First-principles data

Within HSE06 (CP2K, on a learned potential's structure, auxiliary basis: admm-tz2p), the Si hop along Si⁰–Si²⁺–O at a rough SiO$_2$/Si(001) interface (entry 30, d(Si–Si) = 2.35 Å, ∠Si–O–Si = 144°) is found to have a formation energy referenced to the atom in crystalline Si of 5.04 eV.